Simulation summary

TaW$_2$ (No. 139) by r2SCAN → electronic DOS in a window of about ±0.4 eV centered on the Fermi energy 0.428 states/eV per atom
Au$_8$SnZn$_2$ (No. 12) by r2SCAN → electronic DOS in a window of about ±0.4 eV centered on the Fermi energy 0.254 states/eV per atom